First-principles data

| compound | symmetry | system | functional | remark | result |
|---|---|---|---|---|---|
| 4H-SiC | P6_3mc, #186 | (O_C–H_i) defect complex, 4H polytype, charge 0, spin 1/2, on the quasi-cubic site of C, about C1 symmetry, nucleus: O with 2 Si at 1.64 to 1.65 Å, part of the defect, 2.61 Å from the atom with the most spin | DFT-HSE06 | this charge is never the stable one | ¹⁷O hyperfine coupling (Axx + Ayy + Azz)/3 -21.8 MHz; ¹⁷O anisotropic hfi parameter (A∥ − a)/2 -7.52 MHz; quadrupolar coupling constant χ of oxygen-17 -5.86 MHz; EFG asymmetry parameter η 0.20; net spin within the atom's Voronoi cell 0.060 electrons; spin-up minus spin-down s occupation in the atom's PAW sphere 0.003 electrons |
| amorphous InGaZnO4 | - | O atom (bonded to 2 In and 1 Zn; 2.97 Å from the defect) at interstitial H (charge +1; as a hydroxyl; nearest metals Zn at 2.3 Å, In at 2.5 Å, In at 2.6 Å, Ga at 2.8 Å and Zn at 3.0 Å) | DFT-r2SCAN | such values missed their lab check; a learned potential made the glass | ¹⁷O NMR quadrupolar coupling parameter C_Q 5.67 MHz; EFG asymmetry parameter η 0.41 |
| clean Si(111)-2×2 with adatoms | - | band of the antisymmetric C-H stretch of CH3 bonded to Si (2 modes per cell) at the reacting site after the step SiH3CH3(g) → SiH2CH3* + H* (at an adatom and the nearest rest atom (bare Si and bare Si)), in-plane cell area of 1.5 nm² | DFT-PBEsol | not checked against measurements; the product may have lower forms; rough, from few k-points | IIR per cell (in-plane, x + y) 1.6 km/mol |
| clean TiN(100) | - | reaction [Cl]* + Ru(EtCp)2 → EtCp* + [Cl]Ru(EtCp) (Ru(EtCp)2 = bis(ethylcyclopentadienyl)ruthenium) at a full inhibitor layer of chlorotrimethylsilane (bound by SiMe3Cl → SiC3H9* + Cl*; 2.2 per nm²), 1.78 nm² slab cell, gas phase at 10 Pa | transition-state theory on r²SCAN+rVV10 | not checked against measurements; from a constrained structure, not a true saddle; the reference layer relaxed to a lower form; with estimated vibrations | common logarithm of the net per-site reaction rate in s⁻¹ at 150 °C, competition from other reactions ignored -43.5; common logarithm of the net per-site reaction rate in s⁻¹ at 250 °C, competition from other reactions ignored -34.7; common logarithm of the net per-site reaction rate in s⁻¹ at 350 °C, competition from other reactions ignored -28.7 |
| gaseous Hf(OSiH2OSiH2CH3)(CH3)Cp2 | - | - | ωB97X-D3(BJ) | - | dipole moment μ 2.53 D |
| hydroxylated monoclinic HfO2(-111), with 2.3 terminal OH and 2.3 bridging OH per nm² | - | surface O atom (bonded to 3 Hf, and to Hf of the adsorbate; 1.0 Å below the adsorbate-free surface's top heavy atom) beside the adsorbed product of the step O-H* + O-Hf(NEtMe)3* → (O)2Hf(NEtMe)2* + HNEtMe (earlier: Hf(NEtMe)4 binds at O-H and loses NEtMe as HNEtMe), coverage 0.76 per nm² | r²SCAN+rVV10 | the product may have lower forms | shortest O–Hf bond length 2.07 angstrom; O-Hf bond length (max) 2.47 angstrom; O–Hf(ads) bond length 2.30 angstrom |
| wurtzite AlN | P6_3mc, #186 | Ca_Al, defects of charge -1 at 1 × 10²⁰ cm⁻³, no scattering by free electrons or holes | PBEsol (partly with r²SCAN force constants) + T-matrix and Boltzmann transport | the same calculation in r2SCAN missed its lab check on dopants that give free carriers; the defect's scattering is probably a little low | defect contribution to the mean phonon scattering rate at 2 THz 0.95 ns⁻¹; defect contribution to the mean phonon scattering rate at 3 THz 8.7 ns⁻¹; defect contribution to the mean phonon scattering rate at 4 THz 110 ns⁻¹; defect contribution to the mean phonon scattering rate at 6 THz 130 ns⁻¹; defect contribution to the mean phonon scattering rate at 8 THz 90 ns⁻¹; defect contribution to the mean phonon scattering rate at 12 THz 53 ns⁻¹ |
| wurtzite AlN with La on 33.3% of the cation sites | - | (0001) film at 0% biaxial strain, one quasi-random Al32La16N48 cell | DFT (LDA) | not checked against measurements | √(C33^D/ρ) 7.05 km/s |